HSE06-D3(BJ)//r²SCAN+rVV10 with a ωB97M-V cluster correction run on Si0.5Ge0.5(100)-(2×1), with one H on each dimer atom, etch step (*Si)2(*SiH)Ge(OH) + H2O(g) → (*Si)2Ge(OH)2 + *SiH2 (H2O breaking the Ge-Si dimer bond), at the Ge that starts bonded to O at 1.81, Si at 2.40, Si at 2.42 and Si at 2.46 Å, whose 2.46 Å bond breaks, 1.22 nm² cell (remark: r2SCAN+rVV10 missed its lab check on barriers; one random arrangement of the alloy) finished: activation energy from the adsorbed state = 1.56 eV, transition state energy ETS referenced to the free reactants = 1.08 eV, energy barrier for the reverse reaction = 1.47 eV